Task: estimate the r2SCAN meta-GGA result for the O_i-F_i associate in 4H-SiC (4H structure, charge state +1, at the carbon site coordinated by 4 silicon atoms at 1.88 to 1.90 Å).
Answer: Bader charge of Si (one atom 3.0 Å from the defect's centre) 2.72 e, Bader charge of Si (one atom 3.1 Å from the defect's centre) 2.71 e, Bader charge of C (mean over 2 atoms 3.1 Å from the defect's centre) -2.71 e, Bader charge of C (mean over 2 atoms 3.5 Å from the defect's centre) -2.74 e, Bader charge of C (one atom 3.8 Å from the defect's centre) -2.70 e and Bader charge of Si (one atom 5.5 Å from the defect's centre) 2.70 e

Task: estimate the r2SCAN on r2SCAN+rVV10 geometries result for a surface Si atom (bonded to 3 Si, and to N of the adsorbate; 0.2 Å below the adsorbate-free surface's top heavy atom) beside intact adsorbed SiMe3(NMe2) on p(2×2) asymmetric-dimer reconstruction of clean Si(100) (θ = 0.85 nm⁻²).
Answer: Bader charge of Si (ground state) 0.29 e and Bader charge of Si (with the core hole, counting its charge) -0.53 e

Q: What does r2SCAN meta-GGA give for the V_O-F_O associate in alpha-quartz SiO2 in P3_221 (q = -1)?
A: The Bader charge of Si (one atom 2.9 Å from the defect's centre) is 2.47 e, the Bader charge of O (one atom 3.0 Å from the defect's centre) is -1.61 e, the Bader charge of O (one atom 3.1 Å from the defect's centre) is -1.62 e, the Bader charge of O (one atom 3.3 Å from the defect's centre) is -1.62 e, the Bader charge of Si (one atom 3.8 Å from the defect's centre, the lower in value of 2 sorts there) is 2.40 e and the Bader charge of Si (one atom 3.8 Å from the defect's centre, the higher in value of 2 sorts there) is 3.22 e.

Task: estimate the r2SCAN meta-GGA result for the V_Si-O_N associate in beta-Si3N4 in P6_3/m (charge state -3, at the N site with 3 Si neighbors at 1.73 Å).
Answer: Bader charge of Si (mean over 2 atoms 2.2 Å from the defect's centre) 3.12 e, Bader charge of N (one atom 2.3 Å from the defect's centre) -2.21 e, Bader charge of N (mean over 2 atoms 2.4 Å from the defect's centre) -2.21 e, Bader charge of N (one atom 2.8 Å from the defect's centre) -2.31 e, Bader charge of Si (mean over 2 atoms 3.0 Å from the defect's centre) 3.08 e and Bader charge of N (mean over 2 atoms 3.0 Å from the defect's centre) -2.31 e

Q: What does r2SCAN on r2SCAN+rVV10 geometries give for a Si atom (bonded to 2 H and 2 I, and to O of the surface) of intact adsorbed SiH2I2 on bare α-Al2O3(0001) (coverage 0.73 per nm²) (remark: at best metastable, as a reacted form is lower)?
A: The Bader charge of Si (ground state) is 2.50 e, the Bader charge of Si (with the core hole, counting its charge) is 1.52 e and the adsorbate's gain of Bader electrons with the core hole (which overstates the charge transfer) is 0.34.

Q: What does r2SCAN on r2SCAN+rVV10 geometries give for a surface Si atom (bonded to 2 Ni and Si, and to 2 O of the adsorbate; 0.3 Å above the adsorbate-free surface's top heavy atom) beside reacted O3 (split into O (on Si) and 2 × O (on Ni and Si)) on bare, unpassivated NiSi(010) (space group No. 62, Pnma setting, b shortest) (θ = 0.89 nm⁻²) (remark: the thin slab distorts; the surface is metastable, as it has a lower form; other products may be lower)?
A: The Bader charge of Si (ground state) is 1.78 e and the Bader charge of Si (with the core hole, counting its charge) is 1.26 e.